First-principles data

Au4Cu3 in I4/mmm / GGA-PBEsol / E_form: -0.03 eV atom⁻¹